First-principles data

When the Ni–Ga pair (neutral atoms, isolated) (different orbitals for different spins, lowest state found) is calculated with scalar-relativistic r2SCAN, the ⟨S²⟩ at 0.25 Å is 0.78, the ⟨S²⟩ at 0.3 Å is 3.75, the ⟨S²⟩ at 0.35 Å is 0.75, the ⟨S²⟩ at 0.4 Å is 0.76, the ⟨S²⟩ at 0.45 Å is 0.76 and the ⟨S²⟩ at 0.5 Å is 0.76.
We ran scalar-relativistic r2SCAN on the Zr–Sn pair (neutral atoms, isolated) (different orbitals for different spins, lowest state found) and found that its ⟨S²⟩ at 0.7 Å is 2.00, its ⟨S²⟩ at 0.8 Å is 2.00, its ⟨S²⟩ at 0.9 Å is 2.01, its ⟨S²⟩ at 1 Å is 2.01, its ⟨S²⟩ at 1.1 Å is 2.01 and its ⟨S²⟩ at 1.2 Å is 2.01.
We ran scalar-relativistic r2SCAN on an isolated pair of neutral Co and Cs atoms (lowest electronic state found, spin-unrestricted) and found that its ⟨S²⟩ at 0.3 Å is 2.01, its ⟨S²⟩ at 0.35 Å is 2.00, its ⟨S²⟩ at 0.4 Å is 1.00, its ⟨S²⟩ at 0.45 Å is 2.01, its ⟨S²⟩ at 0.5 Å is 1.02 and its ⟨S²⟩ at 0.6 Å is 2.01.
We ran scalar-relativistic r2SCAN on the Ca–Hf pair (neutral atoms, isolated) (different orbitals for different spins, lowest state found) and found that its ⟨S²⟩ at 2.2 Å is 6.05, its ⟨S²⟩ at 2.4 Å is 6.10, its ⟨S²⟩ at 2.6 Å is 6.10 and its ⟨S²⟩ at 2.8 Å is 6.07.
We ran scalar-relativistic r2SCAN on an isolated pair of neutral P and Sr atoms (lowest electronic state found, spin-unrestricted) and found that its ⟨S²⟩ at 0.2 Å is 0.75, its ⟨S²⟩ at 0.25 Å is 0.75, its ⟨S²⟩ at 0.3 Å is 0.75, its ⟨S²⟩ at 0.35 Å is 0.75, its ⟨S²⟩ at 0.4 Å is 0.75 and its ⟨S²⟩ at 0.45 Å is 0.75.
When the F–Ar pair (neutral atoms, isolated) (different orbitals for different spins, lowest state found) is calculated with scalar-relativistic r2SCAN, the ⟨S²⟩ at 0.1 Å is 1.75, the ⟨S²⟩ at 0.125 Å is 3.75, the ⟨S²⟩ at 0.15 Å is 3.75, the ⟨S²⟩ at 0.2 Å is 3.75, the ⟨S²⟩ at 0.25 Å is 3.75 and the ⟨S²⟩ at 0.3 Å is 3.76.
We ran scalar-relativistic r2SCAN on the Mg–Lu pair (neutral atoms, isolated) (different orbitals for different spins, lowest state found) and found that its ⟨S²⟩ at 1.2 Å is 3.80, its ⟨S²⟩ at 1.3 Å is 3.82, its ⟨S²⟩ at 1.4 Å is 3.78, its ⟨S²⟩ at 1.5 Å is 3.78, its ⟨S²⟩ at 1.6 Å is 3.79 and its ⟨S²⟩ at 1.8 Å is 3.78.
When the Mo–Sn pair (neutral atoms, isolated) (different orbitals for different spins, lowest state found) is calculated with scalar-relativistic r2SCAN, the ⟨S²⟩ at 1.4 Å is 2.02, the ⟨S²⟩ at 1.5 Å is 6.07, the ⟨S²⟩ at 1.6 Å is 6.07, the ⟨S²⟩ at 1.8 Å is 6.12, the ⟨S²⟩ at 2 Å is 6.24 and the ⟨S²⟩ at 2.2 Å is 6.51.
We ran scalar-relativistic r2SCAN on an isolated pair of neutral Kr and Xe atoms (lowest electronic state found, spin-unrestricted) and found that its ⟨S²⟩ at 3.5 Å is 0.00 and its ⟨S²⟩ at 3.75 Å is 0.00.
When an isolated pair of neutral Li and Xe atoms (lowest electronic state found, spin-unrestricted) is calculated with scalar-relativistic r2SCAN, the ⟨S²⟩ at 1.4 Å is 0.75, the ⟨S²⟩ at 1.5 Å is 0.75, the ⟨S²⟩ at 1.6 Å is 0.75, the ⟨S²⟩ at 1.8 Å is 0.75, the ⟨S²⟩ at 2 Å is 0.75 and the ⟨S²⟩ at 2.2 Å is 0.75.
We ran scalar-relativistic r2SCAN on an isolated pair of neutral Fe and Hg atoms (lowest electronic state found, spin-unrestricted) and found that its ⟨S²⟩ at 0.35 Å is 0.00, its ⟨S²⟩ at 0.4 Å is 0.00, its ⟨S²⟩ at 0.45 Å is 0.00, its ⟨S²⟩ at 0.5 Å is 0.34, its ⟨S²⟩ at 0.6 Å is 0.00 and its ⟨S²⟩ at 0.7 Å is 0.00.
We ran scalar-relativistic r2SCAN on the Sn–Tl pair (neutral atoms, isolated) (different orbitals for different spins, lowest state found) and found that its ⟨S²⟩ at 1.5 Å is 0.76, its ⟨S²⟩ at 1.6 Å is 0.76, its ⟨S²⟩ at 1.8 Å is 0.76, its ⟨S²⟩ at 2 Å is 0.76, its ⟨S²⟩ at 2.2 Å is 3.76 and its ⟨S²⟩ at 2.4 Å is 3.76.
When the Cu–Ir pair (neutral atoms, isolated) (different orbitals for different spins, lowest state found) is calculated with scalar-relativistic r2SCAN, the ⟨S²⟩ at 0.8 Å is 0.00, the ⟨S²⟩ at 0.9 Å is 0.00, the ⟨S²⟩ at 1 Å is 0.00, the ⟨S²⟩ at 1.1 Å is 0.00, the ⟨S²⟩ at 1.2 Å is 0.00 and the ⟨S²⟩ at 1.3 Å is 0.00.
When an isolated pair of neutral Rb and Cs atoms (lowest electronic state found, spin-unrestricted) is calculated with scalar-relativistic r2SCAN, the ⟨S²⟩ at 1.4 Å is 2.41, the ⟨S²⟩ at 1.5 Å is 2.00, the ⟨S²⟩ at 1.6 Å is 0.00, the ⟨S²⟩ at 1.8 Å is 0.00, the ⟨S²⟩ at 2 Å is 0.00 and the ⟨S²⟩ at 2.2 Å is 0.00.
We ran scalar-relativistic r2SCAN on an isolated pair of neutral Mo and Pt atoms (lowest electronic state found, spin-unrestricted) and found that its ⟨S²⟩ at 0.8 Å is 6.04, its ⟨S²⟩ at 0.9 Å is 6.03, its ⟨S²⟩ at 1 Å is 6.03, its ⟨S²⟩ at 1.1 Å is 6.02, its ⟨S²⟩ at 1.2 Å is 6.01 and its ⟨S²⟩ at 1.3 Å is 6.01.
When the Li–W pair (neutral atoms, isolated) (different orbitals for different spins, lowest state found) is calculated with scalar-relativistic r2SCAN, the ⟨S²⟩ at 0.4 Å is 0.75, the ⟨S²⟩ at 0.45 Å is 0.76, the ⟨S²⟩ at 0.5 Å is 0.76, the ⟨S²⟩ at 0.6 Å is 0.76, the ⟨S²⟩ at 0.7 Å is 0.76 and the ⟨S²⟩ at 0.8 Å is 0.76.